{"compound": "GaAl2N3", "space_group": "P3m1, #156", "system": "-2% biaxial strain in the (0001) plane", "method": "PBE", "total energy per atom referenced to zero strain [meV/atom]": 13.61, "mean in-plane stress σ∥ (positive = tensile) [GPa]": -9.870}
{"compound": "D022 niobium trialuminide", "method": "PET-OMAD-S (machine-learned potential)", "V/N [Å³ per atom]": 16}